Within rev-vdW-DF2, a 2D sheet of 3R-MoSSe in No. 160 (3 layers) (remark: doubtful) is found to have a valence band maximum below the vacuum level of 3.88 eV.
A (110)-cut slab of PtNiSi2 (about 9 Å thick, with Ir for the outermost Ni) was studied in DFT (PBEsol), where its electronic density of states near the Fermi level (within about 0.2 eV) equals 0.335 states/eV per atom.
Within DFT (PBE), the (100) facet of MnP-type PdSi (11.1 Å film) (remark: doubtful: it includes the strain energy of another functional's geometry) is found to have a surface energy σ of 1.49 J m⁻².
AgBiPI in No. 160 was studied in DFT (PBEsol), where its cell volume per atom equals 25.7 Å³ per atom.